With PBEsol, we obtain for randomly distributed Si vacancies in Co2Si [Pnma] (3.1 per 100 lattice sites, or 9% of the Si sites, begun with parallel moments) a r.m.s. atomic displacement √⟨u²⟩ relative to the lattice sites of 0.07 Å and a largest principal strain against the equal-volume perfect lattice in any cell, good to 2 points of 0.7 %.
With PBEsol, we obtain for a random distribution of Ag on the Cu sublattice of Cu [Fm-3m] (25.0 per 100 lattice sites) a r.m.s. atomic displacement √⟨u²⟩ relative to the lattice sites of 0.12 Å and a largest principal strain against the equal-volume perfect lattice in any cell, good to 2 points of 2.2 %.
Calculations on randomly located oxygen interstitial defects (O_i) in CoAl [Pm-3m] (6.1 per 100 lattice sites, begun with parallel moments) with PBEsol (remark: the interstitials may not be on their most stable site; not fully relaxed) yield a r.m.s. atomic displacement √⟨u²⟩ relative to the lattice sites of 0.16 Å, a largest principal strain against the equal-volume perfect lattice in any cell, good to 2 points of 1.5 %, an average number of Al neighbors per interstitial atom of 3.2 and an average number of Co neighbors per interstitial atom of 2.1.
Calculations on randomly placed Zn atoms on Al sites in Al [Fm-3m] (25.0 per 100 lattice sites) with PBEsol yield a r.m.s. atomic displacement √⟨u²⟩ relative to the lattice sites of 0.03 Å and a largest principal strain against the equal-volume perfect lattice in any cell, good to 2 points of 1.5 %.
Calculations on a random distribution of Re on the Mo sublattice of Mo [Im-3m] (6.0 per 100 lattice sites) with PBEsol yield a r.m.s. atomic displacement √⟨u²⟩ relative to the lattice sites of 0.01 Å and a largest principal strain against the equal-volume perfect lattice in any cell, good to 2 points of 0.2 %.
Calculations on randomly placed Mo atoms on W sites in W [Im-3m] (6.0 per 100 lattice sites) with PBEsol yield a r.m.s. atomic displacement √⟨u²⟩ relative to the lattice sites of 0.00 Å and a largest principal strain against the equal-volume perfect lattice in any cell, good to 2 points of 0.1 %.
With PBEsol, we obtain for a random distribution of In on the Al sublattice of NiAl [Pm-3m] (25.0 per 100 lattice sites, or 50% of the Al sites) a r.m.s. atomic displacement √⟨u²⟩ relative to the lattice sites of 0.14 Å and a largest principal strain against the equal-volume perfect lattice in any cell, good to 2 points of 0.4 %.
Calculations on anti-site disordering in Al3Y [P6_3/mmc] (long-range order parameter 0.75, where 1 is ordered and 0 random) with PBEsol (remark: the lattice partly rebuilt itself on relaxing) yield a r.m.s. atomic displacement √⟨u²⟩ relative to the lattice sites of 0.40 Å and a largest principal strain against the equal-volume perfect lattice in any cell, good to 2 points of 2.1 %.